First-principles data

| formula | space group | case | theory | remark | result |
|---|---|---|---|---|---|
| BaNi2P2 | I4/mmm | at 4.5 GPa | r2SCAN+SOC | - | V/N 17 Å3/atom |
| LaIrSiP | P4/nmm | - | HSEsol | - | density of electronic states g(E) within roughly 0.2 eV on either side of the Fermi level 0.277 states/eV per atom |
| CdZnAt4 | P222_1 | under +1.8% shear between [010] and [001] | DFT-HSE06 | - | mean nearest-neighbor separation 2.788 Å; smallest first-neighbour distance of cadmium 2.898 Å; distance from Cd to its farthest first-shell neighbor 2.906 Å |
| Ti2PdAl3 | R-3m | - | MACE-MPA-0 (machine-learned potential) | - | second-order elastic constant C44 73.87 GPa; Hill-averaged Poisson ratio 0.269; longitudinal sound speed in the polycrystalline material 6.698 km s⁻¹; S-wave velocity of the polycrystalline material 3.767 km s⁻¹; Debye temperature from elastic constants 497.1 K |
| Ni2IrCoW2Si6 | Fmm2 | - | rVV10 | - | density of electronic states g(E) within roughly 0.4 eV on either side of the Fermi level 0.603 states/eV per atom |
| AlIn4Sb3As2 | Imm2 | - | DFT-PBEsol | - | Voigt–Reuss–Hill shear modulus 24.28 GPa; Young's modulus (Voigt–Reuss–Hill average) 62.58 GPa; Hill-averaged Poisson ratio 0.289; empirically predicted hardness H_V 3.666 GPa; longitudinal sound speed in the polycrystalline material 3.893 km s⁻¹; S-wave velocity of the polycrystalline material 2.122 km s⁻¹ |
| Ba2SbAs3Bi2 | P1 | - | DFT-r2SCAN | doubtful: the gap is so narrow that the bands may be inverted | CBM effective mass 0.31 m_0 |
| Al7As2Sb5 | R3m | -1% uniaxial strain along [11-20] | PET-OMAD-S (machine-learned potential) | - | total energy per atom referenced to zero strain 0.656 meV atom⁻¹; σ (uniaxial, tension positive) -0.775 GPa |
| SnCaPb2Te4 | P2/m | - | DFT-r2SCAN | - | V/N 34 Å3/atom |
| SnNb2O6 | C2/c | - | DFT-r2SCAN | - | lowest Γ-point phonon frequency excluding acoustic modes (imaginary reported as negative) 49.15 cm^-1; ε_∞ (isotropic average) 6.224; directionally averaged long-wavelength refractive index 2.495 |
| Al5PtMg | P4/mmm | - | MACE-MPA-0 (machine-learned potential) | - | V/N 17 Å3/atom |
| distrontium germanide | Fm-3m | - | DFT (LDA) | - | Hill-averaged Poisson ratio 0.262; longitudinal sound speed in the polycrystalline material 3.815 km s⁻¹; S-wave velocity of the polycrystalline material 2.167 km s⁻¹; Debye temperature from elastic constants 219.8 K |